Simulation summary

Calculations on interstitial hydrogen in monoclinic In₂ZnAg₂S₅ [Cm] with a hydrogen-like model (on r2SCAN's band mass) (remark: a hydrogen-like estimate) yield a donor level below the CBM of 0.02 eV and an ionisation energy of the defect's deepest level with respect to the closer band edge of 0.02 eV.
Calculations on tetragonal Be₂TeSe [I4̄2d] with r2SCAN+rVV10 yield a V/N of 20 Å³/atom.
Calculations on Pd16S7 [I-43m] with DFT-r2SCAN yield a crystal density of 8.82 g/cm³, an energy relative to competing phases of -3 meV per atom, a cohesive energy of 4.07 eV atom⁻¹ and a DOS at the Fermi level of 0.68 per eV per atom.
Calculations on trigonal Al₂CaGe₂ [P3̄m1] (pair: Al Ge) with PET-MAD scaled to r2SCAN, in a cluster expansion on structures that the potential relaxed and DFT didn't yield a degree of antisite disorder at T = 1000 K from an ML-potential cluster expansion rescaled to DFT of 0.0 % and an energy of ordering from an MLFF-trained cluster expansion scaled to density functional theory of 301 meV per atom.
With DFT-PBEsol, we obtain for the (111) surface of Zr6Pd7Al16 [Fm-3m] a surface formation energy of 1.8 J m-2.
With r2SCAN+rVV10, we obtain for cubic BiAl₈As₇ [F4̄3m] a crystal density of 4.15 g/cm³, an energy relative to competing phases of 38 meV per atom and a cohesive energy of 3.86 eV atom⁻¹.
With r2SCAN+rVV10, we obtain for tetragonal Hg₂CuBSe₄ [I4̄] a B0 of 71 GPa.
With DFT-r2SCAN, we obtain for rhombohedral Fe₄Mn₄CaSr₇O₂₄ [R3m] a B0 of 180 GPa.
Calculations on a (1 1 3) slab of monoclinic Au₂Ni₄Si₇ [C2/m] (nonmagnetic calculation) with DFT-r2SCAN yield an electron work function of 4.9 eV.
With DFT-r2SCAN, we obtain for a (112̄0) slab of rhombohedral Co₄Ti₃Mg [R3̄m] a r²SCAN adsorption energy E_ads of molecularly adsorbed NH₃ of -1.07 eV.
With r2SCAN+rVV10, we obtain for the (112) surface of Cd5In2Te8 [I-4m2] a surface formation energy of 0.4 J m-2.
With DFT-r2SCAN, we obtain for a (1 1 1) slab of cubic Laves phase lanthanum dialuminide an electron work function of 2.7 eV.
With r2SCAN+rVV10, we obtain for a (0 1 3) slab of orthorhombic Bi₂PdBa₃ [Pnma] a surface formation energy of 0.6 J m-2.
Calculations on orthorhombic OsMnSc [Cmcm] with DFT-r2SCAN yield a largest local moment of 3.27 μ_B, a net magnetization of 0.04 T, an absolute DOS spin polarization at EF of 12 % and an energetic preference for ferromagnetism over the lowest-lying alternative ordering of -156 meV per magnetic atom.
Calculations on trigonal AlLaTeO₆ [P312] with DFT-HSE06 yield a calculated E_gap of 5.5 eV.
Calculations on YNi5B2 [Immm] with DFT-r2SCAN yield a V/N of 11 Å³/atom.